DFT results

At the rev-vdW-DF2//r2SCAN+rVV10 level, initially clean ZrN(100) after adsorption of 4.8 F atoms per nm² (in-plane supercell area: 0.84 nm2) shows a work function Φ of 5.47 eV and a work function change relative to the unmodified surface of 2.75 eV.